Simulation summary

According to r2SCAN+rVV10, neutral antisite Ag on the Zr sublattice (AgZr) in monoclinic ZrAg₂RbCsTe₄ (P2, monoclinic) (36-atom cell, from the pure elements) has a formation energy of 4.9 eV.
At the HSE06 level, an orthorhombic Ga₆CuPd₅(010) slab (Cmmm, orthorhombic) (13.0 Å film) shows a work function of 4.8 eV.
According to PBEsol, a tetragonal CuRuSr₂O₆(100) slab (I4/m, tetragonal) (10.5 Å film) has a density of states within about 0.2 eV of the Fermi level of 0.515 states/eV per atom and a spin polarisation near the Fermi level of 45.26 %.
At the r2SCAN level, a (100)-oriented film of RhLaSb₂ (about 13 Å thick (on the ordered crystal's own axes), with Lu for the outermost La) shows a calculated band gap of 0.0 eV.
At the HSE06 level, tetragonal Pd₂LaSbP (P4/nmm, tetragonal) (remark: doubtful: it includes the strain energy of another functional's geometry) shows a formation energy of -1.1 eV/atom.
According to PBEsol, hexagonal Pd₃Fe (P6₃/mmc, hexagonal) has a lattice constant a of 5.438 Å and a lattice constant c of 4.376 Å.
At the N12 level, monoclinic Mo₈Ti (C2/m, monoclinic) shows a density of states within about 0.2 eV of the Fermi level of 0.591 states/eV per atom.
At the HSE06+D3(BJ) level, an As substitutional on Te (AsTe) (site 2 of 4) in trigonal WTaS₂Te₂ (P3m1, trigonal) (1 in 12) (remark: doubtful: the average over energy may be far from the value at the Fermi level itself, and can even change the other way) shows a density of states within about 0.4 eV of the Fermi level of 0.394 states/eV per atom.